rhombohedral Cd₂PI in R3m, (112̄0) face, 4.3 Å thick film by DFT-PBE -> electron affinity 3.39 eV
monoclinic SnSSe in P2₁/m, isolated sheet, 2-layer stack by PBEsol+D3(BJ) -> electron affinity 5.20 eV